First-principles data

LuKGeS4 (space group #4) | r²SCAN+rVV10 | enthalpy of formation -1.42 eV atom⁻¹
Ca6Ge2O (space group Fm-3m) | r2SCAN meta-GGA | enthalpy of formation -1.12 eV atom⁻¹